Calculations on the B_Ga-Mn_Ga associate in wurtzite GaN (charge -1, spin 5/2, about C1 symmetry, nucleus: Ga with 4 N at 1.90 to 1.96 Å, 3.24 Å from the atom with the most spin) with r2SCAN on HSE06 geometries (remark: the isotropic part lacks core polarization; in a test radical the isotropic part was over 25% off the all-electron value) yield an A_iso(⁶⁹Ga) of 11.5 MHz and a b(⁶⁹Ga) (axial hf term, A∥ = a + 2b) of 0.57 MHz.

Calculations on the Ca_Ga defect in beta-Ga2O3 (charge 0, spin 1/2, on the Ga site with 6 O at a mean 2.00 Å, about C1 symmetry, nucleus: Ga with 4 O at 1.81 to 1.91 Å, 1.91 Å from the atom with the most spin) with DD-PBE0 on HSE06 geometries (remark: the isotropic part lacks core polarization) yield an A_iso(⁶⁹Ga) of -73.3 MHz and a b(⁶⁹Ga) (axial hf term, A∥ = a + 2b) of 1.97 MHz.